DFT results

| crystal | symmetry | case | expt. | method | remark | result |
|---|---|---|---|---|---|---|
| hcp Co | P63/mmc | - | saturation moment per atom = 1.7 μB (0 K) | PBEsol | - | net magnetic moment 1.57 μB/atom |
| Cu2NiSnO4 | P2/m | 90-degree spiral spin configuration | - | HSE06 | - | net magnetic moment 0.00 μB/atom |
| V2GaC | P63/mmc | - | - | HSE06 | - | volume 11.6 Å³/atom |
| SiSe2 | P-3m1 | - | SiSe2 (phase not stated): density = 3.665 g/cm³ | rVV10 | - | density 4.616 g/cm³; mean distance to the nearest neighbour 2.511 Å; lattice constant a 3.549 Å; lattice constant c 6.135 Å; shortest distance from Si to another atom 2.511 Å |
| MnCO3 | P2/c | FM configuration | - | r2SCAN | - | net magnetic moment 1.00 μB/atom |
| ZrMnRhGe | F-43m | with the lattice vectors of TiMnRhGe | - | PBEsol | - | net magnetic moment 0.00 μB/atom |
| La2YScO6 | P-6m2 | [0001] axis strained uniaxially by -1% | - | HSE06 | - | computed band gap 3.04 eV |
| TaW7 | Immm | - | - | HSE06 | - | density of states within about 0.2 eV of the Fermi level 0.279 states/eV per atom |
| CoCu3Al6 | P3m1 | - | - | r2SCAN | - | elastic constant C33 304.5 GPa; elastic constant C44 87.79 GPa; Poisson's ratio (Hill average) 0.212; longitudinal speed of sound in a polycrystal 7.172 km/s; transverse speed of sound in a polycrystal 4.335 km/s; elastic Debye temperature 589.4 K |
| FeRuPd2 | P3m1 | - | - | r2SCAN | doubtful | net magnetic moment 0.58 μB/atom |
| In6GaAs7 | R3 | on the lattice of In6GaP7 | - | HSE06 | - | computed band gap 1.15 eV |
| NaGaPH | P63mc | - | - | r2SCAN | - | lattice constant a 3.834 Å; lattice constant c 10.69 Å; density 3.042 g/cm³; mean distance to the nearest neighbour 2.001 Å |
| ZrTi2Mo | P4/mmm | - | - | EAM (force field) | doubtful: it relaxed to a cell whose proportions differ from the given one's by over 8% | shear modulus (Hill average) 52.45 GPa; Young's modulus (Hill average) 140.5 GPa; elastic constant C11 173.0 GPa; elastic constant C12 133.6 GPa; elastic constant C13 128.0 GPa; elastic constant C33 190.4 GPa |
| FeOCl | P2/c | with the lattice vectors of FeOBr | - | LDA+U | - | net magnetic moment 0.00 μB/atom |
| Gd2Rh3Al | R-3m | - | - | PBEsol+SOC | - | density of states within about 0.2 eV of the Fermi level 0.460 states/eV per atom; largest spin moment on one atom 6.763 μB; largest orbital moment on one atom, in size 0.038 μB |
| CoMn2TiO6 | R3 | - | - | HSE06 | - | formation energy -2.19 eV/atom |
| Lu3O4At | P4/mmm | - | - | PET-MAD-S 1.6 (machine-learned potential) | - | volume 17.3 Å³/atom |
| PbSn2Te3 | Immm | - | - | r2SCAN | - | lattice constant a 4.542 Å; lattice constant b 6.426 Å; lattice constant c 13.65 Å; density 6.897 g/cm³; mean distance to the nearest neighbour 3.188 Å |
| PbCd2ZnSe4 | P1 | - | - | LDA | doubtful | mean electron effective mass 0.24 m_e |
| Pb4MgSeTe4 | I4/mmm | with the lattice vectors of Pb4CdSeTe4 | - | B3LYP | - | onset of strong absorption (10 per μm) 2.144 eV; reflectance at 589 nm 48.37 %; refractive index at 589 nm 5.546; extinction coefficient at 589 nm 0.346; refractive index at 193 nm 1.169; extinction coefficient at 193 nm 1.546 |
| Mo4AlGeC2 | P-6m2 | under biaxial strain of +2.4% in the (10-10) plane | - | vdW-DF3-opt2 | - | volume 13.6 Å³/atom |
| TiPt3Se6Te2 | P3m1 | with the lattice vectors of HfPt3Se6Te2 | - | SCAN+rVV10 | - | net magnetic moment 0.01 μB/atom |
| LaZn2GeC | Cmcm | under biaxial strain of -0.8% in the (001) plane | - | r2SCAN | - | reflectance at 589 nm 43.69 %; refractive index at 589 nm 2.999; extinction coefficient at 589 nm 2.305; refractive index at 193 nm 1.312; extinction coefficient at 193 nm 2.063 |
| CsSrBi | P4/nmm | at 2 GPa | - | HSE06 | - | change in volume -10.31 % |
| BaCo2H6 | P6/mmm | - | - | PBEsol | - | reflectance at 589 nm 18.73 %; refractive index at 589 nm 1.280; extinction coefficient at 589 nm 1.050; refractive index at 193 nm 1.946; extinction coefficient at 193 nm 1.226 |
| Mo3Pt2NiSi3 | P3m1 | - | - | LDA | - | formation energy 0.03 eV/atom |
| La2CdZnBi2O2 | P-4m2 | - | - | PBEsol | - | bulk modulus 61 GPa |
| MnRhCoAl | F-43m | - | - | LDA | - | formation energy -0.40 eV/atom |
| CsCl-type RhIn | Pm-3m | - | - | PBEsol | - | density of states within about 0.2 eV of the Fermi level 0.608 states/eV per atom; mean Fermi velocity 3.809 10⁵ m/s |
| tetragonal LaVO4 | - | under uniaxial strain of +2% in the [100] direction, other dimensions fixed | - | r2SCAN | - | energy relative to the unstrained cell 3.194 meV/atom; uniaxial stress, positive in tension 3.562 GPa |
| UMn2Ge2 | I4/mmm | +3.6% biaxial strain in the (001) plane | - | AM05 | - | density of states within about 0.2 eV of the Fermi level 2.180 states/eV per atom; spin polarisation near the Fermi level 45.96 %; largest spin moment on one atom 1.743 μB |
| TaMnCoAl | F-43m | - | - | HSE03 | - | computed smallest direct gap 1.331 eV |